First-principles data

- Mg8S6TeSe (I-42m): DFT (PBEsol) formation energy -1.3 eV per atom
- CaBSi (P-6m2): DFT (PBEsol) formation energy -0.4 eV per atom
- Y2ZnGa3 (P3m1, no. 156): BEEF-vdW (remark: doubtful: it includes the strain energy of another functional's geometry) formation energy -0.6 eV per atom
- Ba2ZnO3 (C2/c, no. 15): SevenNet-l3i5 (machine-learned potential) formation energy -2.2 eV per atom
- BiIn3Sb2Te9 (Cm): HSE06+D3(BJ) (remark: doubtful: it includes the strain energy of another functional's geometry) formation energy -0.2 eV per atom
- MgBeSe2 (I-42d): SevenNet-l3i5+D3(BJ) (machine-learned potential) formation energy -1.0 eV per atom
- Nb2CSe2 (P-3m1): HSE06+D3(BJ) (remark: doubtful: it includes the strain energy of another functional's geometry) formation energy -0.9 eV per atom
- AuAg8 (I4/mmm, no. 139): PET-OMAD-S (machine-learned potential) formation energy 0.0 eV per atom
- MgAgCu (P4/nmm, no. 129): PET-MAD-S 1.6 (machine-learned potential) formation energy -0.1 eV per atom
- ZrTiPd (P4/nmm, no. 129): DFT (LDA) (remark: doubtful: it includes the strain energy of another functional's geometry) formation energy -0.4 eV per atom
- K6AsBi (P-6m2, no. 187): WC (remark: doubtful: it includes the strain energy of another functional's geometry) formation energy -0.4 eV per atom
- RbCdSbBr5Cl (P1, no. 1): DFT (r2SCAN) formation energy -1.3 eV per atom